DFT results

| compound | symmetry | system | functional | result |
|---|---|---|---|---|
| HgCd5S3Se3 | #8 | (001)-plane biaxial strain: +1% | DFT-PBEsol | d_max from Se to its first coordination shell 2.651 angstrom; εzz (z normal to the (001) plane) -1.266 % |
| Nb2Pd3Se8 | #55 | - | DFT-r2SCAN | d_max from Se to its first coordination shell 2.647 angstrom |